* S-decorated O vacancy near the interface of amorphous HfO2 on amorphous In2O3, z = 0.0 Å into amorphous HfO2, with z = 0 at interface 1: HSE06 (remark: one site in one model; a lower state of another sort isn't counted; a lower structure may be missing; not checked against measurements) binding energy of S relative to a free S atom (positive if bound), charge state +2 before and after binding 1.82 eV, dissociation energy for release of a free S atom, EF = E_CBM of a-In2O3 2.43 eV